We ran SevenNet-0 (machine-learned potential) on tetragonal SrCu2SiS4 (I-42m) (+3.6% biaxial strain in the (001) plane, other dimensions held) and found that its energy relative to the unstrained cell is 23.99 meV/atom and its mean in-plane stress, positive in tension is 4.876 GPa.
We ran PET-OMat-S (machine-learned potential) on Al4PAs2Sb (P-42m) (+2.4% uniaxial strain along [110], other dimensions held) and found that its energy relative to the unstrained cell is 4.995 meV/atom and its uniaxial stress, positive in tension is 2.704 GPa.
When double perovskite MgLa2GeO6 (+3% uniaxial strain along [11-20]) is calculated with PET-OMAD-S (machine-learned potential), the energy relative to the unstrained cell is 4.423 meV/atom and the uniaxial stress, positive in tension is 4.527 GPa.
When monoclinic PdSeO4 (C2/c) (+1.2% uniaxial strain along [100]) is calculated with SevenNet-l3i5 (machine-learned potential), the energy relative to the unstrained cell is 0.130 meV/atom and the uniaxial stress, positive in tension is 0.206 GPa.
When rhombohedral ZrS2 (R-3m) (-0.5% biaxial strain in the (0001) plane) is calculated with rVV10, the energy relative to the unstrained cell is 0.561 meV/atom and the mean in-plane stress, positive in tension is -0.777 GPa.
We ran r²SCAN on hexagonal CsKPdGe2 (P-6m2) (+2% biaxial strain in the (10-10) plane, other dimensions held) and found that its energy relative to the unstrained cell is 8.461 meV/atom and its mean in-plane stress, positive in tension is 1.509 GPa.
We ran MACE-MPA-0+D3(BJ) (machine-learned potential) on monoclinic CsI2 (C2/m) (+2.25% shear strain between [010] and [100]) and found that its energy relative to the unstrained cell is 0.161 meV/atom and its shear stress is 0.043 GPa.
We ran LDA on orthorhombic ordered Cd0.25Zn0.75Se0.25Te0.75 (Amm2) (+0.5% biaxial strain in the (010) plane) and found that its energy relative to the unstrained cell is 0.415 meV/atom and its mean in-plane stress, positive in tension is 0.490 GPa.
When PbAt2 (P63mc) (-1.2% uniaxial strain along [11-20]) is calculated with r2SCAN+rVV10, the energy relative to the unstrained cell is 0.402 meV/atom and the uniaxial stress, positive in tension is -0.244 GPa.
We ran EAM (force field) on gamma-TiCu (P4/nmm) (-1.2% biaxial strain in the (100) plane) and found that its energy relative to the unstrained cell is 0.459 meV/atom and its mean in-plane stress, positive in tension is -0.420 GPa.
We ran GGA-PBEsol on layered hexagonal MgMoN2 (+2% uniaxial strain along [0001], other dimensions held) and found that its energy relative to the unstrained cell is 6.010 meV/atom and its uniaxial stress, positive in tension is 10.22 GPa.
When V2B3 (Cmcm) (+3% uniaxial strain along [100]) is calculated with PET-OMat-S (machine-learned potential), the energy relative to the unstrained cell is 9.093 meV/atom and the uniaxial stress, positive in tension is 10.89 GPa.